First-principles data

* zinc-blende gallium antimonide (No. 216), Rh_{Ga}: DD-RSH-CAM nearest-neighbour distance dNN of Rh (neighbour: Sb), charge 0 2.50 Å, off-center displacement of Rh (charge state 0) 0.26 Å, nearest-neighbour distance dNN of Rh (neighbour: Sb), charge -1 2.52 Å, off-center displacement of Rh (charge state -1) 0.17 Å, nearest-neighbour distance dNN of Rh (neighbour: Sb), charge -2 2.52 Å, off-center displacement of Rh (charge state -2) 0.20 Å